Simulation summary

Q: What does r²SCAN give for CuSc6Se3S2 (C2/m)?
A: The bulk modulus is 85 GPa.

Q: What does r2SCAN+rVV10 give for Y3SnTe2 (Immm)?
A: The bulk modulus is 63 GPa.

Task: estimate the r²SCAN result for Ca3Ta2O8 (Cmce).
Answer: bulk modulus 87 GPa

Task: estimate the r²SCAN result for BaNiCuGa (R3m).
Answer: bulk modulus 62 GPa